Simulation summary

formula & symmetry & method & wavenumber ν̃ of the most intense IR line [cm^-1] & integrated IR intensity (strongest peak) [km/mol] & sum of IR intensities [km/mol] & highest polar LO phonon frequency [cm^-1] \\
\hline
LaAlO₃ & I4/mcm & r2SCAN meta-GGA & 424 & 1637 & 4663 & 729 \\
Li₂PbO₃ & C2/c & r2SCAN meta-GGA & 353 & 531 & 3967 & 592 \\
CuFeV₄O₁₂ & C2 & r²SCAN+U and HSE06 & 674 & 8703 & 23167 & 982 \\
Li₂CuSb & F4̄3m & r2SCAN meta-GGA & 242 & 1200 & 1349 & 362 \\
Pd(NO₃)₂ & P2₁/c & r²SCAN+rVV10 and r²SCAN & 1190 & 2820 & 5882 & 1573 \\
SrCu4TiO(PO4)4 & P4212 & r²SCAN and HSE06 & 1026 & 5191 & 21063 & 1196 \\
CuGa₅Te₈ & C2 & r²SCAN+rVV10 and r²SCAN & 172 & 284 & 2004 & 234 \\
half-Heusler ZrPtSn & - & r2SCAN meta-GGA & 191 & 257 & 498 & 206 \\
BiGaO₃ & R3c & r2SCAN meta-GGA & 262 & 1890 & 4900 & 616 \\
chalcopyrite MgSnSb₂ & - & r²SCAN+rVV10 and r²SCAN & 256 & 293 & 657 & 266 \\
Ni₃Fe₄(PO₄)₆ & P1̄ & r²SCAN+U and HSE06 & 915 & 4986 & 34515 & 1249 \\
Cu₂ZnSnS₄ & I4̄2m & r2SCAN meta-GGA & 234 & 591 & 1748 & 356 \\
anhydrite (CaSO4) & Cmcm & r2SCAN meta-GGA & 1089 & 934 & 3594 & 1240 \\
La₂Cu(SeO₃)₄ & P2₁/c & r²SCAN and HSE06 & 653 & 1618 & 11044 & 849 \\
BaAuF6 & P-1 & r²SCAN and HSE06 & 369 & 402 & 1523 & 619 \\
Ba2MoO5 & Pna21 & r2SCAN meta-GGA & 576 & 1115 & 7770 & 833 \\
Sr₄Sb₆O₁₉ & I23 & r2SCAN meta-GGA & 662 & 4520 & 19200 & 777 \\
BaCoN₃ & C2/m & r²SCAN and HSE06 & 1805 & 8343 & 9188 & 1932 \\
YSc₃(BO₃)₄ & P1̄ & r2SCAN meta-GGA & 1212 & 5609 & 21282 & 1382 \\
LiInW2O8 & C2/c & r2SCAN meta-GGA & 781 & 2128 & 11757 & 930 \\
K₂CoF₄ & C2/m & r²SCAN+U and HSE06 & 369 & 268 & 1274 & 513 \\
AuBS₂ & C2/c & r²SCAN+rVV10 and r²SCAN & 675 & 537 & 854 & 730 \\
Li₃CrO₄ & P2₁2₁2₁ & r²SCAN+U and HSE06 & 775 & 600 & 4877 & 937 \\
Mg2VWO6 & P1 & r²SCAN+U and HSE06 & 477 & 1273 & 11038 & 811 \\
Be₂GeSiP₄ & I4̄ & r2SCAN meta-GGA & 579 & 961 & 2219 & 617 \\
La₃BiO₆ & R3̄ & r2SCAN meta-GGA & 208 & 2699 & 10336 & 533 \\
Ba₂YO₃F & P4/nmm & r2SCAN meta-GGA & 244 & 1275 & 4507 & 617 \\
PbP7 & P21/c & r2SCAN meta-GGA & 34 & 65.2 & 643 & 488 \\
BaZrGeO₅ & C2/c & r2SCAN meta-GGA & 498 & 1664 & 8141 & 795 \\
V₃MoO₆ & R3 & PBEsol+U & 467 & 4930 & 10305 & 663 \\
FeCl₃ & P312 & r²SCAN+U+rVV10 and HSE06 & 245 & 333 & 971 & 346 \\
CaP₄ & P2₁/c & r2SCAN meta-GGA & 221 & 204 & 968 & 463 \\